Simulation summary

Q: What does r²SCAN give for the (11-20) surface plane of W2TiSiC4 in P3m1, trigonal (6.4 Å thick film) (remark: doubtful: the cells may differ in a second way, such as a distortion that only some of them made, so their differences needn't come from the stated change)?
A: The avg. NN distance rNN is 1.933 angstrom, the film thickness (nucleus to nucleus) is 5.080 angstrom and the shortest interatomic contact is 1.797 angstrom.

Q: What does PET-MAD-S 1.6 (machine-learned potential) give for TiAgZnIn in P4mm, tetragonal?
A: The stiffness matrix element C44 is 50.58 GPa, the Voigt-Reuss-Hill Poisson ratio ν_VRH is 0.326, the speed of sound (longitudinal, polycrystalline) is 4.109 km/s, the S-wave velocity of the polycrystalline material is 2.088 km/s and the Debye temperature from elastic constants is 269.0 K.

Q: What does PET-MAD-S 1.6 (machine-learned potential) give for Au3Ag2In in Pmmn, orthorhombic?
A: The volume per atom is 18 Å3/atom.

Task: estimate the HSE06 result for the point defect P_i⁰ in Y4P3Se in I4/mmm, tetragonal (32-atom supercell, elemental reference states) (remark: doubtful: it includes the strain energy of another functional's geometry).
Answer: defect formation enthalpy ΔHf 3.4 eV

Q: What does r²SCAN give for the (110) surface plane of InSn2Se4 in I-42d, tetragonal (7.0 Å thick film)?
A: The computed energy gap is 0.0 eV.

Q: What does r²SCAN give for the (110) surface plane of Hg2InSe in C2/m, monoclinic (3.9 Å thick film)?
A: The VBM depth below vacuum is 4.7 eV.

Task: estimate the PBEsol result for Pd2Au3Sn2 in C2/m, monoclinic.
Answer: formation energy -0.3 eV/atom

Q: What does PBEsol give for the point defect v_O⁰ (next to 3 Bi and 1 Pb) in PbBiO2F in P2_1/m, monoclinic (30-atom supercell, elemental reference states)?
A: The defect formation enthalpy ΔHf is 3.7 eV.

Q: What does SevenNet-0 (machine-learned potential) give for the point defect v_La⁰ (site 1 of 2) in CaLa4Te5 in I4/mmm, tetragonal (50-atom supercell, elemental reference states)?
A: The defect formation enthalpy ΔHf is 0.9 eV.

Task: estimate the r²SCAN result for the (010) surface of Ca3Sc2HfAs6 in C2/m (5.9 Å film).
Answer: work function φ 4.1 eV

Task: estimate the HSE06+D3(BJ) result for a neutral Se vacancy in TeSe2 in C2 (24-atom cell).
Answer: computed max. energy gap near EF 0.915 eV and computed occupied-unoccupied gap 0.915 eV

Task: estimate the HSE06 result for the (110) surface plane of Ru2CoCuAl2 in P4/mmm, tetragonal (8.2 Å thick film) (remark: doubtful: it includes the strain energy of another functional's geometry).
Answer: surface energy σ 2.1 J/m^2